DFT results

We ran hybrid DFT (HSE06) on a BaPd$_2$InGe(100) slab [P4/nmm, tetragonal] (4.5 Å slab) (remark: doubtful: it includes the strain energy of another functional's geometry) and found that its E$_{surf}$ is 0.7 J/m^2. We ran PET-OMAD-S (machine-learned potential) on a Ti$_2$Au$_2$C(10$\bar{1}$1) slab [R$\bar{3}$m, rhombohedral] (10.5 Å slab) and found that its E$_{surf}$ is 1.7 J/m^2. We ran SevenNet-0 (machine-learned potential) on a Cd$_2$HgO$_3$(010) slab [Imm2, orthorhombic] (16.2 Å slab) and found that its E$_{surf}$ is 0.6 J/m^2. We ran DFT (PBEsol) on a Ca$_3$SiO$_4$Br$_2$(110) slab [P$\bar{1}$, triclinic] (8.8 Å slab) and found that its E$_{surf}$ is 0.6 J/m^2. When a ScZr$_4$Ru$_5$(110) slab [P4/mmm, tetragonal] (4.6 Å slab) is calculated with DFT (r2SCAN), the E$_{surf}$ is 2.2 J/m^2. We ran DFT (PBEsol) on a Nb$_2$Fe(100) slab [I4/mmm, tetragonal] (6.2 Å slab) and found that its E$_{surf}$ is 2.8 J/m^2. When a MnNiP(100) slab [P4/nmm, tetragonal] (8.4 Å slab) is calculated with r²SCAN+rVV10, the E$_{surf}$ is 1.7 J/m^2. When a MgAgP(110) slab [F$\bar{4}$3m, cubic] (8.6 Å slab) is calculated with PET-OMat-S (machine-learned potential), the E$_{surf}$ is 0.6 J/m^2.